First-principles data

We ran ωB97M-V/C-PCM//B3LYP-D4 on Ga–O bond cleavage in Ga(OH)2(H2O)-OGa(OH)2(H2O) (Ga2O3 cluster model) by two HF molecules in aqueous solution (via initial addition of the incoming ligand to the metal, 1 M etchant as a preformed complex, 3 added explicit waters) (remark: this method missed its lab check; includes the metal's uptake of water; the metal may hold too few waters; forms with a further bridge, which can be much lower, were left out) and found that its reactant-complex free energy at 25 °C, referenced to the free reactants is -19.8 kJ mol⁻¹, its G_rel of the 1st TS (forming Ga–F bond, 25 °C, zero at separated reactants) is -1.7 kJ mol⁻¹, its Gibbs free energy of the first intermediate (bond intact, new non-water ligand on the metal) relative to the separated reactants at 25 °C is -39.0 kJ mol⁻¹, its Gibbs energy at 25 °C of the second transition state, where the gallium–fluorine bond forms, referenced to infinitely separated reactants is -20.7 kJ mol⁻¹, its relative free energy of the bond-intact second intermediate bearing a new non-aqua ligand on the metal (25 °C, sum of isolated reactants set to zero) is -88.6 kJ mol⁻¹ and its TS3 free energy vs. free reactants (Ga-O bond rupture, 25 °C) is -34.1 kJ mol⁻¹.
When V_O in the m-HfO2(010)/Mo(110) stack (two Mo(110) electrodes, O excess of 5.6 nm⁻²) (interface #2, 6.9 Å from the electrode's outermost atomic layer, in the monoclinic phase of HfO2, CN = 4 (Hf), 9.4×10¹³/cm²) is calculated with HSE06 (remark: one site in one model; not checked against measurements), the E_form (EF = electrode Fermi level, μ referenced to molecular O2) is 6.46 eV, the E_scav(O), this site → interstitial in the electrode interior (negative = exothermic) is 5.96 eV and the energy change on moving this site's O atom to the closer interface (negative if energetically favorable) is 2.70 eV.
When atomic carbon adsorbed as a layer on Ru(0001) (A = 1.02 nm²) is calculated with optB88-vdW//rev-vdW-DF2, the E_f per adsorbate at 1.0 nm⁻² (average, referenced to CH4(g) and H2(g)) is 1.15 eV, the E_f per adsorbate at 3.9 nm⁻² (average, referenced to CH4(g) and H2(g)) is 1.30 eV, the E_f per adsorbate at 5.9 nm⁻² (average, referenced to CH4(g) and H2(g)) is 1.52 eV, the E_f per adsorbate at 7.9 nm⁻² (average, referenced to CH4(g) and H2(g)) is 1.73 eV, the E_f per adsorbate at 9.8 nm⁻² (average, referenced to CH4(g) and H2(g)) is 1.97 eV and the E_f per adsorbate at 11.8 nm⁻² (average, referenced to CH4(g) and H2(g)) is 2.22 eV.
We ran r2SCAN on cubic rocksalt (B1) Al0.67Sc0.33N with 33.3% gallium substitution on the cation sublattice (cell and ions relaxed to zero stress, single Sc16Al16Ga16N48 SQS cell) and found that its cell parameter a is 4.272 Å.